Simulation summary

## C5H5CdCl3N4 [P21/c]
r²SCAN+rVV10 shifted to the HSE06 gap results
onset of direct absorption at 1 per μm: 4.39 eV
calculated onset above band gap: 0.08 eV
onset of direct absorption at 10 per μm: 4.63 eV
direct absorption at 589 nm: 0.00 per μm
efficiency of an ideal solar cell 0.5 μm thick by direct absorption: 0.0 %

## HgK$_{2}$S$_{4}$Sn [C2]
r²SCAN+rVV10 shifted to the HSE06 gap results
onset of direct absorption at 1 per μm: 3.16 eV
calculated onset above band gap: 0.41 eV
onset of direct absorption at 10 per μm: 3.66 eV
direct absorption at 589 nm: 0.00 per μm
efficiency of an ideal solar cell 0.5 μm thick by direct absorption: 2.8 %

## K2Np3O8(SeO3)2 [P-1]
r²SCAN shifted to the HSE06 gap results
onset of direct absorption at 1 per μm: 3.46 eV
calculated onset above band gap: 0.10 eV
onset of direct absorption at 10 per μm: 4.49 eV
direct absorption at 589 nm: 0.00 per μm
efficiency of an ideal solar cell 0.5 μm thick by direct absorption: 1.3 %

## Au$_{2}$O$_{8}$Sr$_{5}$ [I4/mmm]
r²SCAN shifted to the HSE06 gap results
onset of direct absorption at 1 per μm: 3.87 eV
calculated onset above band gap: 0.89 eV
onset of direct absorption at 10 per μm: 4.84 eV
direct absorption at 589 nm: 0.00 per μm
efficiency of an ideal solar cell 0.5 μm thick by direct absorption: 0.5 %

## Ba$_{3}$Fe$_{2}$NpO$_{9}$ [P-3m1]
r²SCAN+U shifted to the HSE06 gap results
onset of direct absorption at 1 per μm: 3.98 eV
calculated onset above band gap: 0.25 eV
onset of direct absorption at 10 per μm: 4.27 eV
direct absorption at 589 nm: 0.00 per μm
efficiency of an ideal solar cell 0.5 μm thick by direct absorption: 0.0 %

## BiAlO3 [Pnma]
r²SCAN shifted to the HSE06 gap results
onset of direct absorption at 1 per μm: 3.68 eV
calculated onset above band gap: 0.21 eV
onset of direct absorption at 10 per μm: 4.13 eV
direct absorption at 589 nm: 0.00 per μm
efficiency of an ideal solar cell 0.5 μm thick by direct absorption: 0.6 %

## Bi$_{2}$Cl$_{6}$F$_{3}$Rb$_{3}$ [P-3m1]
r²SCAN shifted to the HSE06 gap + spin-orbit coupling results
onset of direct absorption at 1 per μm: 3.38 eV
calculated onset above band gap: 0.05 eV
onset of direct absorption at 10 per μm: 3.74 eV
direct absorption at 589 nm: 0.00 per μm
efficiency of an ideal solar cell 0.5 μm thick by direct absorption: 1.7 %

## Cl$_{3}$FeTl [C2/m]
r²SCAN+U+rVV10 shifted to the HSE06 gap results
onset of direct absorption at 1 per μm: 3.73 eV
calculated onset above band gap: 0.03 eV
onset of direct absorption at 10 per μm: 5.32 eV
direct absorption at 589 nm: 0.00 per μm
efficiency of an ideal solar cell 0.5 μm thick by direct absorption: 0.3 %